r2SCAN meta-GGA predicts that Ca3Au8In (R3m) has a ρλ figure of merit along the worst transport axis of 23.1 ×10⁻¹⁶ Ω m².

r2SCAN meta-GGA gives Zn9CuPd2 (No. 2) a ρλ figure of merit along the worst transport axis of 11.4 ×10⁻¹⁶ Ω m².

r2SCAN meta-GGA predicts that Ga3Zn2Sc3 (No. 63) has a ρλ figure of merit along the worst transport axis of 40.6 ×10⁻¹⁶ Ω m² and a charge-current spin polarization Pj of 5 %.

r2SCAN meta-GGA predicts that PtRhNiV (No. 119) has a ρλ figure of merit along the worst transport axis of 11.5 ×10⁻¹⁶ Ω m².